DFT results

| Compound | Space group | System | Method | Remark | Result |
|---|---|---|---|---|---|
| (0001)-oriented β-Si3N4 with 6.0 NH2 and 6.0 NH surface species per nm² | - | band of the antisymmetric Mo-C stretch of C bonded to Mo and O (3 modes per cell) at the reacting site after the step Mo(CO)6 → Mo(CO)5* + CO, 1.5 nm² cell | rev-vdW-DF2 | such values missed their lab check in r2SCAN+rVV10; the product may have lower forms; less sure, as it couples to atoms that were held | harmonic wavenumber (intensity-weighted mean) 390 cm-1 |
| cubic diamond (carbon) | - | Si_C–Vac_C pair, net spin 1 μB at charge -1 and 0 μB at charge -2 | r2SCAN | such values missed their lab check | emission width at 0 K (electron capture at charge -1) 0.18 eV; emission width at 0 K (hole capture at charge -2) 0.12 eV |
| HCO adsorbed on Rh(211) precovered with 9.4 CO per nm² | - | 1.07 nm² cell | rev-vdW-DF2 | - | shortest bond from adsorbate C to surface Rh 2.10 Å; shortest bond from adsorbate O to surface Rh 2.07 Å; C-H bond length within the adsorbate 1.10 Å; C-O bond length within the adsorbate 1.28 Å |
| Nb(110) slab, initially bare, with S surface coverage of 4.3 atoms per square nanometre | - | reaction S(g) → S(surface), 0.92 nm² cell | RPBE//r2SCAN+rVV10 | r2SCAN+rVV10 missed its lab check | mean reaction energy (from zero up to this coverage) -6.03 eV |
| V_O–F complex near the interface of Al2O3 with As-terminated In0.5Ga0.5As(001) | - | 1.8 Å into the amorphous Al2O3 from interface 1, the upper As-terminated (001) face of In0.5Ga0.5As against Al2O3 | HSE06 | one site in one model | net spin moment (charge state 0) 1 μB; length of the F atom's shortest bond, to Al (charge state 0) 1.803 Å; intrinsic atomic orbital (IAO) charge of the F atom (charge state 0) -0.50 e; largest Hirshfeld spin of one atom, on Al (charge state 0) 0.25 μB |
| P replacing Si at the coincidence heterointerface of CoSi(001) in the B20 structure and the N-terminated (111) face of TiN | - | substituting for Si 0.8 Å from the interface plane, one solute atom per 1.15 nm², matched at 6:15 surface cells, rotated by 0°, TiN strained by 1.5% and -2.4% | r2SCAN | not checked against measurements; an idealized interface, with no sites tried inside the TiN; r2SCAN probably overstates its magnetism; may not be fully relaxed; the host has moments that may be an artifact; the interface was relaxed in a higher electronic state | segregation energy from a substitutional site in bulk CoSi (negative if bound) -0.32 eV |
| monoclinic zirconia | - | point defect N_O, on the O site with 3 Zr neighbours at a mean 2.09 Å, net spin 0 μB at charge +3 and 1 μB at charge +2, in a metastable form at charge +3 | r2SCAN | one charge is never the lowest (negative U); a lower electronic state was found; such barriers missed their lab check, and real ones can be far lower | classical capture barrier from the configuration-coordinate curves (electron capture at charge +3) 1.73 eV; Marcus capture barrier (electron capture at charge +3) 2.42 eV |
| bare monoclinic HfO2(-111) | - | ordered monolayer of the phosphonic acid C7H9O3P (R-PO(OH)2 → RPO3H* + H*, R = benzyl, H* on a surface anion), 4.58 molecules per nm², 2 per cell | optB88-vdW on rev-vdW-DF2 geometries | not checked against measurements; a proton has passed between the heads, so the equation gives their average form | reaction energy per molecule (from the uncoated surface and the gas, negative if favourable) -3.23 eV |
| bare anatase TiO2(101) | - | Cl atom (bonded to Al) of intact adsorbed AlCl3, coverage 0.86 per nm² | HSE06 ΔSCF on r2SCAN+rVV10 geometries | its lab check passed, but had no case like this | core-level Cl 2p3/2 binding energy (from the vacuum level of the adsorbate-free surface, calibrated to one measured line) 204.27 eV |
| PH3 on the α-cristobalite SiO2(101) facet with 4.9 Cl atoms per nm² | - | coverage 0.61 per nm², intact | rev-vdW-DF2//r2SCAN+rVV10 | not checked against measurements | adsorption energy (negative if bound) -0.19 eV |
| a-InGaZnO4 cooled at a rate of 3 × 10¹² K/s | - | O atom (neighbours Ga at 1.90 Å (which has 4 O), Ga at 1.98 Å (5 O), In at 2.20 Å (5 O), In at 2.23 Å (5 O); 2.24 Å from the defect) at an O vacancy (charge +2; the missing O was bonded to 3 In; nearest metals In at 1.9 Å, In at 2.3 Å, In at 2.3 Å, Ga at 3.0 Å and Ga at 3.5 Å), 1 eV broadening, energy scale calibrated to ZnO's measured peak | LAK with a full core hole on r2SCAN geometries | not checked against measurements; a learned potential made the glass | peak cross-section of the O K-edge absorption (1st of 2 peaks) 1.14 Mb; peak cross-section of the O K-edge absorption (2nd of 2 peaks) 0.88 Mb |
| amorphous In2O3 | - | O atom (bonded to 4 In; 2.76 Å from the defect) at an O vacancy holding one H (charge +1; as H on metal; the missing O was bonded to 4 In; nearest metals In at 2.0 Å, In at 2.4 Å, In at 2.5 Å, In at 2.6 Å and In at 3.4 Å) | r2SCAN | not checked against measurements; a learned potential made the glass; without the cell's charged background, about 0.2 eV higher per unit of positive charge; with the core hole its sign may differ | initial-state O 1s binding-energy shift (relative to its element's mean in the defect-free film) 0.09 eV; initial-state O 1s binding-energy shift (relative to the same atom without the defect) 0.23 eV |
| bare SrO-terminated tetragonal SrTiO3(001) after adsorption of 5.0 HCl per nm² | - | reaction HCl(g) → HCl(surface, split or whole), 1.21 nm² cell | RPBE//r2SCAN+rVV10 | not checked against measurements; a rebuilt layer, which a real surface needn't reach | mean reaction energy (from zero up to this coverage) -1.77 eV; mean reaction energy (from 2.5 per nm² up to this coverage) -1.56 eV |
| the reaction CH3CH(CH3)NC(CH3)N* → CH3C(CH3)NC(CH3)N* + H* on Al/Ni-terminated NiAl(110) precovered with 12.8 Al per nm² | - | 0.94 nm² cell | rev-vdW-DF2 | not checked against measurements; the surface itself rearranges | reaction energy (each species adsorbed separately) 1.09 eV |
| Ge(100)-(2×1), with one OH and one H on each dimer, and every OH on the same side of the row | - | C atom (in C4H12NSi; bonded to 2 H, N and C; one of 2 alike) of the adsorbed product of the step O-H* + SiH2(NEt2)2 → O-SiH2(NEt2)* + HNEt2, coverage 0.78 per nm² | r2SCAN ΔSCF on r2SCAN+rVV10 geometries | not checked against measurements; the product may have lower forms | core-level C 1s binding-energy shift (relative to C bonded to 2 H, N and C in gaseous SiH2(NEt2)2) -0.66 eV; initial-state part of the C 1s shift (relative to C bonded to 2 H, N and C in gaseous SiH2(NEt2)2) 0.48 eV; final-state (screening) part of the C 1s shift (relative to C bonded to 2 H, N and C in gaseous SiH2(NEt2)2) -1.14 eV |
| a shorted capacitor of polar (Pca21) Hf0.5Zr0.5O2 (001) on Ti-ended TiN(111) and under Ta(110) | - | 8 cation planes thick, ordered alloy, rock-salt TiN and bcc Ta strained to fit the film, abrupt single-domain model, polarization counted from cubic fluorite, polarized away from the top interface | RPBE on r2SCAN+rVV10 geometries | not checked against measurements; the film became distorted at an interface | out-of-plane electric field in the film (negative if it opposes the polarization) -3.4 MV/cm |
| InP (indium phosphide) | - | Vac_P–H_i pair, charge +1, spin 1/2, about Cs symmetry, nucleus: In with 3 P at 2.56 to 2.60 Å, with the most spin | r2SCAN on HSE06 geometries | this charge is never the stable one; the isotropic part lacks core polarization; in a test radical the isotropic part was over 25% off the all-electron value | isotropic ¹¹⁵In hyperfine coupling a 2662 MHz; axial ¹¹⁵In hyperfine coupling b (A∥ = a + 2b) 122 MHz |
| (112) slab of tetragonal WSi2 with one Ir atom substituted at the W site 3.1 Å below its Si-terminated surface | - | - | r2SCAN+rVV10 on rescaled rev-vdW-DF2 geometries | the same calculation in rev-vdW-DF2 missed its lab check on pure metals | substitution energy (Ir taken from solid Ir, W returned to solid W) -0.18 eV; segregation energy (from the like site 5.1 Å deep, negative if this site is favored) -0.28 eV |
| RuTi | Pm-3m | interstitial O, most stable site, O next to 2 Ru and 4 Ti, O taken from H2O with release of H2 | r2SCAN | not checked against measurements | solution energy (without zero-point energy) 0.92 eV; solution energy (with zero-point energy) 0.70 eV |
| oxidation of the Si–Si bond in the silicon cluster model SiH2(SiH3)-SiH3 by HO2⁻ in aqueous solution | - | 6 further explicit waters, etchant at 1 mol/L, multistep oxidation | PBE0-D3(BJ)/SMD//B3LYP-D4 | this method missed its lab check | Gibbs energy of the reactant complex relative to the separated reactants (25 °C) 38.1 kJ/mol; Gibbs energy of the first transition state relative to the separated reactants (Si-O forms, 25 °C) 40.7 kJ/mol; Gibbs energy of the intermediate relative to the separated reactants (with the bond whole, 25 °C) 29.4 kJ/mol; Gibbs energy of the second transition state relative to the separated reactants (Si-O forms, Si-Si breaks and O-O breaks, 25 °C) 53.6 kJ/mol; Gibbs energy of the product complex relative to the separated reactants (25 °C) -468.6 kJ/mol |
| the aqueous cleavage of the Mo-O bond of MoO2(OH)-OMoO2OH (a cluster model of MoO3) by NH3 | - | 3 further explicit waters, etchant at 1 mol/L, a path on which the metal first binds the new group | LC-ωPBE-D3(BJ)/SMD//B3LYP-D4 | this method missed its lab check; includes the metal's uptake of water; the metal may hold too few waters; forms with a further bridge, which can be much lower, were left out | Gibbs energy of the first transition state relative to the separated reactants (Mo-N forms and H transfer, 25 °C) 16.2 kJ/mol; Gibbs energy of the intermediate relative to the separated reactants (with the bond whole and a new group other than water on the metal, 25 °C) -35.7 kJ/mol; Gibbs energy of the product complex relative to the separated reactants (25 °C) -12.4 kJ/mol |
| Si0.5Ge0.5(100) slab with one Si-bound OH and one Ge-bound H per dimer, alternating between the two sides of the row | - | surface O atom (bonded to H, Si and Ge; 1.4 Å below the adsorbate-free surface's top heavy atom) beside intact adsorbed RuO4, coverage 0.82 per nm² | HSE06 ΔSCF on r2SCAN+rVV10 geometries | its lab check passed, but had no case like this; one random arrangement of the alloy; at best metastable, as a reacted form is lower; a bond of the surface opens | core-level O 1s binding energy (from the vacuum level of the adsorbate-free surface, calibrated to one measured line) 537.30 eV |
| BiSbTe3 | #10 | point defect Pt_i, an ordered alloy | HSE06 | this charge state isn't settled | distance from the Pt atom to its nearest neighbour, Te (charge +4) 2.72 Å |
| SiOCN (amorphous, 11 at% H, model formula Si40O40N18C10H14) | - | reaction Si-C + HCl → Si-Cl + H-C of one molecule with one Si-C bond, at one 1.98 Å bond picked for a low product, with the attacked Si bonded to 2 O, 1 N and 1 C, and the leaving C to 2 H and 2 Si at angles of 97°, 109° and 140° to the bond | PBE0-D3(BJ) on r2SCAN+rVV10 geometries | barely checked against measurements; the glass is a bond-switching model; other bonds change too; probably about 0.2 eV too low, to judge by coupled cluster on molecules | transition-state energy (relative to the free gas and the empty glass) 1.27 eV; activation barrier (from the molecule's lowest state beside the bond) 1.84 eV |